Computed values

| Crystal | Symmetry | measured | Functional | Remark | Result |
|---|---|---|---|---|---|
| ordered W0.5Mo0.5Ge0.25Si1.75 | P4mm | - | DFT-PBEsol | doubtful: it includes the strain energy of another functional's geometry | formation enthalpy -0.47 eV atom⁻¹ |
| SiO2 (silica) | I-4 | SiO2 (amorphous): electron mass = 0.5 m_e (film, tunnelling effective mass, thermally grown thin oxide, Fowler-Nordheim tunnelling) | DFT-PBE | - | electron band mass 0.57 m0 |